Calculated properties

1. perovskite KNiF3 in Pm-3m: RPBE theoretical electronic band gap 1.61 eV [observed: band gap 6.2 eV (cubic perovskite, approximate value)]
2. GeZrO₄ in P2₁/m, +1% uniaxial strain along [010]: PBE (remark: doubtful) hole conductivity effective mass (directional harmonic mean) 2.952 m0